According to ωB97X-D3(BJ), gaseous Hf(SH)⁺ (singlet, cation of: (sulfanyl)hafnium) has a harmonic vibrational frequency of mode 1 of 3 (ascending order) of 315 cm-1, a harmonic vibrational frequency of mode 2 of 3 (ascending order) of 492 cm-1 and a harmonic vibrational frequency of mode 3 of 3 (ascending order) of 2606 cm-1.

At the RPBE//rev-vdW-DF2 level, an adlayer of atomic Cl on Al/Ru-terminated RuAl(110) (1.01 nm² cell) (remark: not checked against measurements; a forced packing, past saturation) shows an E_form per adsorbate (mean, 15.8 nm⁻², Cl2(g) reference) of -0.27 eV.

At the transition-state theory on HSE06-D3(BJ)//r2SCAN+rVV10 level, the etch step (*N)2SiF2 + HF(g) + NH3(g) → (*N)SiF3 + *NH + NH3(g) (HF breaking the Si-N back bond, with NH3 as the proton's relay; once the site has reacted with 1 HF) on a-Si3N4 with coverages of 4.3 nm⁻² for F and 4.3 nm⁻² for NH (Si center, neighbors before reaction F (1.58 Å), F (1.58 Å), N (1.72 Å) and N (1.74 Å), scission of the 1.72 Å bond, 1.16 nm² cell) (remark: r2SCAN+rVV10 missed its lab check on barriers; a higher saddle may lie on the way; a lower adsorbed state, with the proton already passed, may exist; its edge-sharing tetrahedra may be unusually reactive; one patch of a glass that a learned potential made; one site of one small amorphous model; the surface is metastable, as it has a lower form) shows a log10 k (k in s⁻¹, reaction from the adsorbed state, 25 °C) of -1.9, a log10 k (k in s⁻¹, reaction from the adsorbed state, 250 °C) of 4.1 and a log10 k (k in s⁻¹, reaction from the adsorbed state, 600 °C) of 7.3.

At the r2SCAN meta-GGA level, an O atom (bonded to 2 Ga and 1 Zn; 2.96 Å from the defect) at an O vacancy (charge 0; the missing O was bonded to 1 In, 1 Ga and 1 Zn; nearest metals In at 1.6 Å, Ga at 1.7 Å, Zn at 2.2 Å, Zn at 3.0 Å and Ga at 3.6 Å) in amorphous InGaZnO4 (remark: such values missed their lab check; a learned potential made the glass) shows a ¹⁷O C_Q of 4.58 MHz and a ηQ of 0.50.

At the r2SCAN+rVV10 level, copper ad-atom on a single freestanding sheet of 2H-phase MoSe2 (remark: not checked against measurements) shows a neutral defect formation energy referenced to fcc Cu of 2.51 eV.

According to PBEsol ΔSCF on r2SCAN geometries, the chlorine-germanium pair (ClO–GeAl) in α-Al2O3 (space group R-3c) (charge 0, atom: Al with 5 O at 1.79 to 2.01 Å and 1 Cl at 2.13 Å, 2.1 Å from the defect) (remark: such values missed their lab check, which had only other elements) has an Al 2p core-level binding energy shift from the defect-free crystal of -0.01 eV.

At the r2SCAN-D4//ωB97X-D3(BJ) level, dissociative electron attachment to gas-phase CS2 yielding S⁻ and CS (remark: not checked against measurements) shows a thermochemical threshold at 0 K of 2.95 eV.

According to DFT-LDA, Ti-doped antipolar orthorhombic Pbca Hf0.5Zr0.5O2 with 18.8% of the cation sites occupied by Ti (cell and ions relaxed to zero stress, single Hf13Zr13Ti6O64 SQS cell) (remark: not checked against measurements) has an E − E_Pca2_1 of -10.2 meV per formula unit.

At the rev-vdW-DF2 level, CHNH(ads) → CH(ads) + NH(ads) on Cu(111) (remark: not checked against measurements) shows a ΔEr (each adsorbed species calculated separately) of 0.78 eV.

According to r2SCAN meta-GGA, magnesium-doped wurtzite ZnO (25% of cation sites) with dopants filling consecutive basal planes in turn (Zn36Mg12O48 periodic cell, no epitaxial constraint, relaxed lattice) (remark: not checked against measurements) has a longitudinal wave velocity along the c axis at constant electric displacement of 6.75 km s⁻¹.

At the RPBE level, the asymmetric 25.9° tilt grain boundary about [111], (-9 16 -7)/(-1 1 0) in fcc Ir (remark: not checked against measurements) shows a grain boundary energy (γgb) of 1.8 J/m^2.

At the optB88-vdW//rev-vdW-DF2 level, the reaction cyclo[C(CH(CH3)2)CH2CH2C(CH3)CHCH]* → cyclo[C(CH(CH3)2)CHCH2C(CH3)CHCH]* + H* on Ru(10-11) (remark: the same calculation in rev-vdW-DF2 missed its lab check) shows an Ea from the adsorbed reactant of 0.00 eV and an apparent activation energy relative to the gas-phase reactant of -2.78 eV.

At the r2SCAN+rVV10 level, B4 Ga0.75Sc0.25N with 4.17% cation deficiency and 4.17% nitrogen deficiency in the form of charge-compensating vacancies (cell and ions relaxed to zero stress, single Ga34Sc12N46 SQS cell) (remark: not checked against measurements) shows a longitudinal wave velocity along the c axis at constant electric displacement of 6.95 km s⁻¹.

According to PBEsol (partly with r2SCAN force constants) + T-matrix and Boltzmann transport, a selenium atom occupying an oxygen lattice site (SeO) in beta-Ga2O3 (space group C2/m) (3-fold O site (2 Ga_oct neighbors), q = 0, n_def = 1e20 cm⁻³, T = 300 K, BTE-RTA) (remark: the same calculation in r2SCAN missed its lab check) has a ν at 50% cumulative κL of 2.0 THz and a Λph at 50% cumulative κph of 82 nm.

At the RPBE level, missing O atom near the interface of amorphous ZrO2 with amorphous SiO2 (0.3 Å into the amorphous ZrO2 from interface 1, total charge 0, reaction: the O vacancy + H2 → 2 H on its cations) (remark: one path at one site in one model; the H2 is bound to the site; may include a change elsewhere in the stack; not checked against measurements) shows an ETS − EFS of 1.13 eV.

At the HSE06 hybrid DFT level, a hydrogen atom occupying a nitrogen lattice site (HN) in w-AlN (off-site H (H_i-vacancy-like), q = -1, total spin moment 1 μB) (remark: from a small supercell, whose images affect the defect strongly; rough, as a distortion around the defect is nearly unstable) shows an on-site force constant of H along the softest direction of 3.4 eV/Å², an on-site IFC of H (intermediate axis) of 4.2 eV/Å² and a largest eigenvalue of the on-site force-constant matrix of H of 8.5 eV/Å².

According to DFT (PBEsol), Ruddlesden-Popper Sr2ZrO4 ((001) film at +2% biaxial strain, space group P42/ncm) (remark: not checked against measurements) has a softest optical mode frequency at Γ (28 atoms per cell, LO-TO splitting not included) of 65 cm-1 and a max. optical phonon freq. at Γ (28-atom cell, no NAC) of 725 cm-1.

At the r2SCAN meta-GGA level, a Zn atom (bonded to 4 O; 3.73 Å from the defect) at an O vacancy (charge 0; the missing O was bonded to 2 In, 1 Ga and 1 Zn; nearest metals Zn at 1.7 Å, Ga at 1.7 Å, In at 2.6 Å, In at 3.0 Å and In at 3.7 Å) in amorphous In-Ga-Zn oxide (In:Ga:Zn = 3:2:1) (remark: not checked against measurements; a learned potential made the glass; with the core hole its sign may differ) shows a ΔEB(Zn 1s, initial state) with respect to the pristine-film Zn average of 0.00 eV and a change in the atom's initial-state Zn 1s binding energy on introducing the defect of -0.09 eV.

At the scalar-relativistic r2SCAN level, an isolated pair of neutral Br and Ag atoms (lowest electronic state found, head-on collision, by centre-of-mass energy) (remark: not checked against measurements) shows a distance of closest approach at 1000 eV of 0.655 Å and a distance of closest approach at 3000 eV of 0.467 Å.

At the ωB97X-D3(BJ) level, gaseous Mo(C4H6)(CO)3⁻ (doublet, anion of: (butadiene)tricarbonylmolybdenum) shows a lowest CO ligand spin population (Hirshfeld) of -0.01 and a highest Hirshfeld spin population on one carbonyl ligand of 0.20.

At the TASK level, Mo3Ir (space group Pm-3n) (remark: not checked against measurements; the lattice has imaginary phonons at 295 K in one or more functionals) shows a ρ₀λ product (constant mean free path approximation) of 8.95 ×10⁻¹⁶ Ω m².

According to ωB97M-V//ωB97X-D3(BJ), an intermediate complex in the ligand exchange BBr3 + AlCl3 → BBr2Cl + AlBrCl2 in the gas phase (singlet, both breaking and forming bonds present) (remark: not checked against measurements) has a ΔH_298 with respect to the isolated reactants of -33.6 kJ/mol.

According to ωB97M-V//ωB97X-D3(BJ), dissociative electron attachment to gas-phase WO2Cl2 yielding O⁻ and WOCl2 (remark: not checked against measurements; a ground state's spin is unsure) has a thermochemical threshold at 0 K of 5.38 eV.

According to HSE06 on r2SCAN geometries, an O atom (bonded to 3 In at 2.06 to 2.11 Å) in amorphous indium gallium zinc oxide with an atomic ratio of In:Ga:Zn = 4:1:1 (defect-free, melt-quenched sample 3) (remark: such values missed their lab check; a learned potential made the glass) has a ¹⁷O C_Q of 4.75 MHz.

At the PBE0-D3(BJ) level, the gas-phase reaction Cr(CO)5(py) → Cr(CO)5 + pyridine (py: pyridine) (remark: this method missed its lab check) shows a bond dissociation enthalpy (BDE) at 298 K of 138.3 kJ/mol and a reaction entropy at 298 K and 1 bar of 174 J/(mol K).

At the rev-vdW-DF2//r2SCAN+rVV10 level, the reaction Sn(hfac)2* + 2 F* → Sn vacancy + SnF2(hfac)2(g) at a top Sn atom (originally bonded to 6 F) on SnF4(001) (1.65 nm^2 surface supercell) (remark: not checked against measurements) shows a desorption energy (E_des) of the etch product of 2.55 eV.

According to HSE06 hybrid DFT, ruthenium on a lattice site (RuGe) in diamond-cubic Ge (net spin moment: 0 μB for charge 0, 1 μB for charge -1) has a (0/-1) CTL above the VBM of 0.76 eV and a (0/-1) CTL below the CBM of 0.04 eV.

According to LAK + Landauer transport, the Σ37 (743)[-111] symmetric tilt grain boundary in CsCl-type IrAl (remark: the same calculation in r2SCAN missed its lab check on pure metals' clean boundaries; may depend on the cell's size; may not be converged) has a specific resistance of 8.37 fΩ m², a mean probability of electron backscattering at the interface of 70.3 % and an areal Landauer conductance of 0.08399 ×10¹⁵ S/m².

According to ωB97X-D3(BJ), gaseous Mg(thd)⁻ (singlet, anion of: (2,2,6,6-tetramethyl-3,5-heptanedionato)magnesium) has a Hirshfeld partial charge on magnesium of -0.41 e and a Hirshfeld charge on the 2,2,6,6-tetramethyl-3,5-heptanedionato ligand of -0.58 e.

According to r2SCAN+rVV10, an inhibitor layer of acetylacetone (enol) (bound by Hacac + OH* → C5H7O2* + H2O) on wurtzite-structure (B4) CoO(0001) with 5.7 bridging OH per nm², standing in for the native oxide of cobalt (A = 1.40 nm², θ = 0.7 molecules nm⁻²) has a highest occupied state of the slab referenced to the vacuum level of -3.75 eV and a conduction-band edge of the slab with respect to the vacuum level of -2.82 eV.

According to ωB97M-V//r2SCAN+rVV10 with a CCSD(T) cluster correction, the reaction GaCl3(g) + H* → GaCl2* + HCl(g) (exchange with a surface group; the two bonds swap partners) at a surface Si atom on Si(110):H (periodic surface cell, 1.25 nm²) (remark: not checked against measurements) has an adsorption energy of the reactant before it reacts (negative values mean binding) of -0.58 eV.

According to ωB97M-V/SMD//B3LYP-D4, the second transition state in the aqueous cleavage of the Si-N bond of Si(NH2)3-NH2 (a cluster model of silicon nitride) by water (3 further explicit waters, in pure water, associative path; at this point: Si-N breaks) has a Si-N Wiberg bond order (bond to the leaving group) of 0.11, a partial charge on the central Si from IAO population analysis of 1.79 e and an IAO charge q(N) of the leaving atom of -0.85 e.